Simulation summary

Within TM, a neutral Hf vacancy in Ca2HfIr3 [P63/mmc] (36-atom cell, from the pure elements) (remark: doubtful: it includes the strain energy of another functional's geometry) is found to have an E_form of 4.02 eV. Within SCAN+rVV10, a neutral K monovacancy (V_K) (site 1 of 2) in KFeSSe [P2] (48-atom cell, from the pure elements) (remark: doubtful: it includes the strain energy of another functional's geometry) is found to have an E_form of 3.42 eV. A neutral Zn monovacancy (V_Zn) (next to 3 Pd and 9 Zn) in PdZn5 [P-62m] (36-atom cell, Pd-rich) was studied in HSE06 (remark: doubtful: it includes the strain energy of another functional's geometry), where its E_form equals 0.60 eV. Within LDA, a neutral interstitial Li atom (Li_i) in ZrPtSe4 [C2/m] (36-atom cell, from the pure elements) (remark: doubtful: it includes the strain energy of another functional's geometry) is found to have an E_form of -1.70 eV. A neutral Ir vacancy (next to 1 Co, 8 Ir and 3 Ni) in Ir6CoNi [C2/m] (32-atom cell, from the pure elements) was studied in PBEsol, where its E_form equals 1.87 eV. Within r²SCAN+D3(BJ), a neutral N monovacancy (V_N) (site 6 of 6) in TaW3Mo2N6 [P3m1] (48-atom cell, from the pure elements) is found to have an E_form of 1.53 eV. Within PET-OMat-S (machine-learned potential), a neutral Te-on-Sn antisite (next to 5 Se and 1 Te) in Sn3Ge3Se5Te [P1] (36-atom cell, from the pure elements) is found to have an E_form of 1.47 eV. Within LAK, a neutral Sn interstitial (Sn_i) in CdSnCl6 [R-3] (32-atom cell, from the pure elements) (remark: doubtful: it includes the strain energy of another functional's geometry) is found to have an E_form of 0.90 eV.